Simulation summary

With PBEsol+D3, we obtain for Li2HgSiS2Se2 in C2 (remark: doubtful: it includes the strain energy of another functional's geometry) an energy relative to the ordered Fmm2 structure of 2.593 meV per atom. Calculations on CdHg2S2Se in Cmc2_1 (at a pressure of 1.5 GPa) with B3LYP yield a calculated band gap Eg of 1.2 eV. Calculations on InF3 in R-3c ((0001) in-plane biaxial strain of -3%) with PBEsol (remark: doubtful: the pseudopotential, basis or grid may have caused an error) yield an E_strain of 2.621 meV per atom and an average in-plane stress (tensile positive) of -0.581 GPa. With r2SCAN, we obtain for W2CoPt in Pmmm (constrained to the W2IrPt lattice) an average nearest-neighbour interatomic distance of 2.655 Å and a ⟨d⟩ from the Co site to its 12 NNs of 2.750 Å. Calculations on Cs3TeO3F3 in R3 with r2SCAN yield a mean atomic volume of 22 Å³/atom. Calculations on Ca3Cd2As4 in C2/m with LDA yield a mean atomic volume of 22 Å³/atom. Calculations on Y2NiZn in P2_1/m (under uniaxial strain of -1.6% in the [001] direction) with r2SCAN yield a lattice parameter a of 5.843 Å, a b-axis lattice constant of 4.419 Å, a cell parameter along the c axis of 7.189 Å, a crystal density of 5.838 g cm⁻³, an average nearest-neighbour interatomic distance of 2.757 Å and a shortest Y–X distance (X in the first shell) of 2.730 Å. With SevenNet-l3i5 (machine-learned potential), we obtain for KNdO2 in R-3m a mean atomic volume of 18 Å³/atom. Calculations on HfSnPtSe6 in R3 with PET-OMat-S+D3(BJ) (machine-learned potential) (remark: doubtful: it relaxed to a cell whose proportions differ from the given one's by over 8%) yield an elastic stiffness coefficient c44 of 14.43 GPa and a VRH Poisson's ratio of 0.369. With r2SCAN, we obtain for BeCdPb2As4 in I-4 (under uniaxial strain of -3.6% in the [110] direction, other dimensions fixed) a DOS within ~0.2 eV of EF of 0.053 states/eV per atom, an E_strain of 11.26 meV per atom and an applied uniaxial stress (σ > 0 for tension) of -3.799 GPa. Calculations on SrLa2Pd9 in R-3m with PBEsol+DMFT yield a maximum PM-phase persistent d-shell moment of 0.017 Bohr magnetons, an instantaneous d-shell moment (maximum over sites) of 0.695 Bohr magnetons and a quasiparticle mass renormalisation of 1.018. Calculations on ordered NaSn1.5Ge0.5Te3 in C2/m with PBEsol yield a formation energy of -0.4 eV per atom. With r2SCAN+rVV10, we obtain for Pd2Se in P63/mmc a DOS within ~0.2 eV of EF of 0.550 states/eV per atom. With vdW-DF-C09, we obtain for TaPtS4 in P2/m a DOS within ~0.2 eV of EF of 0.532 states/eV per atom. Calculations on As4SO7 in P-1 with rev-vdW-DF2 yield a formation energy of -1.1 eV per atom. With r2SCAN, we obtain for Ga2Al3PAs4 in Imm2 (on the lattice of In2Al3PAs4) a hole effective mass mh* harmonically averaged over directions of 0.199 m₀. Calculations on CaCdV2O7 in C2 with r2SCAN yield a mean atomic volume of 14 Å³/atom. With PET-OMAD-S (machine-learned potential), we obtain for ZrAu2Al in Fm-3m a mean atomic volume of 18 Å³/atom. With PBEsol, we obtain for ordered Mg0.4Cd0.4Zn0.2Te in Imm2 a formation energy of -0.5 eV per atom. With PBEsol, we obtain for BeGePSb in Cc a Voigt–Reuss–Hill shear modulus of 49.38 GPa, an E_VRH of 120.4 GPa, a VRH Poisson's ratio of 0.219, a longitudinal wave velocity of the polycrystalline aggregate of 5.408 km s⁻¹, a vt (polycrystal) of 3.243 km s⁻¹ and a Debye characteristic temperature from elastic data of 388.9 K. Calculations on MgHgGe2P4 in I-4 with PBEsol (remark: without LO-TO splitting) yield a highest-frequency Γ mode without LO–TO splitting of 381 cm⁻¹. Calculations on Mo with WC yield a DOS within ~0.2 eV of EF of 0.628 states/eV per atom and an average electron speed at the Fermi level of 7.852 10⁵ m/s. With PBEsol, we obtain for Nb6CuP2 in P-62m a formation energy of -0.5 eV per atom. Calculations on TiRh2Al5 in Cm (under uniaxial strain of +1.6% in the [001] direction) with HSE06 yield a calculated band gap Eg of 0.0 eV.